Calculated properties

- a-InGaZnO₄ (6.9 OH/nm²), surface In atom (bonded to 4 O, and to 2 F of the adsorbate; 1.3 Å below the adsorbate-free surface's top heavy atom) beside intact adsorbed WF6, coverage = 0.86/nm2: r²SCAN ΔSCF on r²SCAN+rVV10 geometries (remark: its lab check passed, but had no case like this; one small patch, and a learned potential made the glass; the surface is metastable, as it has a lower form; a bond of the surface opens) binding energy offset of the indium 3d5/2 photoemission peak from the substrate's own peak 0.80 eV, initial-state term of ΔEB(In 3d5/2) relative to the substrate line 0.43 eV, final-state relaxation term in BE(In 3d5/2) − BE(substrate In 3d5/2) 0.37 eV